Simulation summary

bare Cu(111), surface Cu atom (bonded to 9 Cu, and to Cl and W of the adsorbate; 0.1 Å above the adsorbate-free surface's top heavy atom; one of 2 alike) beside intact adsorbed WCl5, coverage 1.14 per nm² | r2SCAN on r2SCAN+rVV10 geometries (remark: may be in another magnetic state) | net Bader charge of the copper atom in the ground state 0.09 e | atoms-in-molecules (AIM) charge on Cu with the core vacancy present and its charge counted 0.61 e